Ru$_3$Ni$_3$Ge$_2$Si$_2$ (Cm), +1% biaxial strain in the (010) plane / HSE06 / near-Fermi-level density of states (DOS, window half-width ≈ 0.2 eV): 0.329 states/eV per atom / strain energy: 1.742 meV atom⁻¹ / mean in-plane stress σ$_∥$ (positive = tensile): 2.137 GPa
Co$_4$AgRu$_5$ (P4/mmm) / PBEsol+DMFT / largest lasting magnetic moment of any d shell in the paramagnetic regime: 0.462 μB / largest instantaneous d-shell magnetic moment: 1.589 μB / quasiparticle mass enhancement factor m*/m$_b$: 1.577